1. monoclinic CoNiGe2 (P2_1/m, No. 11): HISS+SOC computed band gap 0.0 eV
2. U2Co3Si (P63/mmc), +3.6% biaxial strain in the (0001) plane: HSEsol computed band gap 0.0 eV
3. tetragonal CaAg6Ge2 (P4/mmm, No. 123), (001)-plane biaxial strain: -1%: HSE12s computed band gap 0.0 eV
4. Ca3Ta2O3S4 (P63): HSE12s computed band gap 0.0 eV
5. hexagonal BI3 (P6_3/m, No. 176), P = 6 GPa: HSE06+D3 computed band gap 2.8 eV
6. tetragonal TlAlPo2 (I4/mcm, No. 140), ε_biax = +4.5% in the (001) plane, all other strains zero: HSEsol computed band gap 0.6 eV
7. tetragonal Fe4Pt4Ni (I4/mmm, No. 139), P = 4 GPa: HSE12 computed band gap 0.0 eV
8. tetragonal CoPdSi4 (P4/mmm, No. 123): LAK computed band gap 0.0 eV
9. tetragonal NbFeIr2 (P4/mmm, No. 123): HSE06 computed band gap 0.0 eV
10. monoclinic TiPd2Ag4 (C2/m, No. 12), under uniaxial strain of +0.5% in the [010] direction: PBEsol computed band gap 0.0 eV
11. monoclinic K4Ge4As2SbP (Cm, No. 8): LAK computed band gap 0.8 eV
12. triclinic C6H6In2Br2Se4 (P-1, No. 2), P = 1 GPa: CAM-B3LYP+SOC computed band gap 6.6 eV
13. TaMoRh8 (Cmmm), +1% biaxial strain in the (001) plane: HSE06 computed band gap 0.0 eV
14. monoclinic BeZnSe2 (Pm, No. 6): M06-SX computed band gap 3.7 eV
15. InGe2Te3 (Immm), -1.5% biaxial strain in the (001) plane: HSE06 computed band gap 0.0 eV
16. rhombohedral Ca2RuAuO6 (R3, No. 146): PBEsol computed band gap 0.0 eV
17. orthorhombic Sc8In2AlGa (Imm2, No. 44), (100)-plane biaxial strain: +3%: r2SCAN computed band gap 0.0 eV
18. hexagonal NiCu15 (P-6m2, No. 187): HSE06 computed band gap 0.0 eV
19. monoclinic Fe3Mn (P2/m, No. 10): PBEsol+DMFT computed band gap 0.0 eV
20. Ni2Cu3 (P-3m1): r2SCAN computed band gap 0.0 eV
21. rhombohedral Pb4SrTe5 (R-3m, No. 166), (0001)-plane biaxial strain: -1.6%: HSE06 computed band gap 1.5 eV
22. orthorhombic WMoC (Pca2_1, No. 29), under uniaxial strain of +1.6% in the [001] direction: r²SCAN+rVV10 computed band gap 0.0 eV
23. monoclinic ScBiO3 (Cc, No. 9), under uniaxial strain of +0.75% in the [001] direction: PBEsol computed band gap 2.6 eV
24. trigonal Sn8Ge7Si (P3m1, No. 156): HSE06 computed band gap 0.0 eV
25. rhombohedral MgCd3SeTe3 (R3m, No. 160): HSE06 computed band gap 1.7 eV
26. IrCuAl (Imma), on the lattice of CoCuAl: HISS computed band gap 0.0 eV
27. orthorhombic In2LaPt (Cmcm, No. 63): HSE06 computed band gap 0.0 eV
28. tetragonal TiWCo4Ag2 (P-4m2, No. 115): HSE06 computed band gap 0.0 eV
29. hexagonal Ni3GeS2 (P6_3/mmc, No. 194): BEEF-vdW computed band gap 0.0 eV
30. orthorhombic Ru4CoNi3 (Imm2, No. 44): PBEsol computed band gap 0.0 eV
31. cubic NaSrGeNbO6 (F-43m, No. 216): PBEsol computed band gap 3.1 eV
32. monoclinic HfRh2Al5 (Cm, No. 8): r2SCAN computed band gap 0.0 eV